| crystal | space group | theory | remark | result |
|---|---|---|---|---|
| W3Fe | P4/mmm | r²SCAN | the magnetic order is undecided | net spin moment 0.67 μB/atom |
| SrH<sub>2</sub>Cl<sub>4</sub> | Fdd2, No. 43 | r²SCAN+rVV10 | - | E<sub>form</sub> -1.56 eV/atom |